Simulation summary

monoclinic HfO₂ [P2₁/c, monoclinic], vacancy–hydrogen complex (Va_O–Hᵢ), charge -1, at a 4-fold site of O, C1 symmetry, local vibrational mode: the 2nd highest of 3 / RPBE at r2SCAN's lattice / ω_harm 1142 cm^-1
the gas-phase reaction Hf(OiPr)4 + H2O → Hf(OH)(OiPr)3 + iPrOH / ωB97M-V//PBE0-D3(BJ) (remark: not checked against measurements; the saddle lies below the separated products; the reactants first form a complex; the barrier from the reactants' complex may be much higher) / ΔH‡ (298 K), one step, relative to separated reactants -17.1 kJ/mol / activation Gibbs energy ΔG‡ at 298 K and 1 bar for a single step, with separated reactants as the zero of energy 41 kJ/mol / activation Gibbs energy ΔG‡ at 500 K and 1 bar for a single step, with separated reactants as the zero of energy 80 kJ/mol / activation Gibbs energy ΔG‡ at 700 K and 1 bar for a single step, with separated reactants as the zero of energy 118 kJ/mol
4H-SiC, carbon–carbon complex (C_Si–Cᵢ), 4H polytype, charge +2, Cs symmetry, local vibrational mode: the 3rd highest of 5 / PBEsol at r2SCAN's lattice / ω_harm 1169 cm^-1
tetragonal rutile SnO₂, carbon at the oxygen position, charge +2, atom: Sn with 5 O at 2.00 to 2.08 Å, 2.2 Å from the defect / r2SCAN ΔSCF (remark: such values missed their lab check, which had only other elements) / Sn 3d XPS chemical shift relative to the defect-free host 0.78 eV / initial-state Sn 3d binding-energy shift with respect to the pristine crystal 1.05 eV / core-hole screening component of the tin 3d XPS chemical shift vs. the defect-free crystal -0.27 eV